- YFe2O5 (P2_1/c): r²SCAN+U energy relative to competing phases 30 meV per atom
- BaPbS2 (Amm2): r²SCAN+rVV10 energy relative to competing phases 17 meV per atom
- Nb2MnFe2Si (Cmcm): DFT (r2SCAN) energy relative to competing phases 8 meV per atom, density of states at the Fermi level 0.56 per eV per atom
- RbPt2In3 (P4/nmm): r²SCAN+rVV10 (remark: with spin-orbit coupling) energy relative to competing phases 47 meV per atom
- LiGeO2F (Pm): r²SCAN+rVV10 energy relative to competing phases 48 meV per atom
- ordered Ta0.25Nb0.75N (P-6m2): DFT (r2SCAN) energy relative to competing phases 11 meV per atom, density of states at the Fermi level 0.06 per eV per atom
- Ba4Al6O13 (R32): DFT (r2SCAN) energy relative to competing phases 13 meV per atom
- TaNb2N3 (P-6m2): DFT (r2SCAN) energy relative to competing phases 13 meV per atom
- Sr9Pb3Ir8O36 (R3): DFT (r2SCAN) (remark: with spin-orbit coupling) energy relative to competing phases 69 meV per atom
- Pd5Be4P (P4/mmm): DFT (r2SCAN) energy relative to competing phases 42 meV per atom, density of states at the Fermi level 0.31 per eV per atom
- PuBO3 (R-3c): DFT (r2SCAN) (remark: with spin-orbit coupling) energy relative to competing phases 64 meV per atom
- Sr5Rh6Ga6 (Im-3m): DFT (r2SCAN) energy relative to competing phases 212 meV per atom, density of states at the Fermi level 0.68 per eV per atom
- PbMgTeO6 (P4_2nm): DFT (r2SCAN) energy relative to competing phases 22 meV per atom
- NaLa(O2)2 (Pc): DFT (r2SCAN) energy relative to competing phases 43 meV per atom
- LiAu3Ti2O6 (C2/m): DFT (r2SCAN) (remark: with spin-orbit coupling) energy relative to competing phases 35 meV per atom
- AgOsO3 (F-43m): DFT (r2SCAN) energy relative to competing phases 36 meV per atom, density of states at the Fermi level 0.22 per eV per atom